BNbO4 (space group I-4)
functional: PBEsol
lowest zone-center optical phonon frequency (negative if imaginary): 35.88 cm-1
average high-frequency dielectric constant: 2.833
direction-averaged n(0): 1.683
linear birefringence (e-ray index minus o-ray index): 0.000

Ir2SrAs2 (space group I4/mmm)
functional: PBEsol
E_f: -0.6 eV per atom

TcRbF6 (space group Fm-3m), under biaxial strain of +3% in the (110) plane
functional: PBEsol
lowest zone-center optical phonon frequency (negative if imaginary): 14.05 cm-1

Ni4ZrTiHfSb4 (space group I-4)
functional: N12
calculated E_gap: 0.5 eV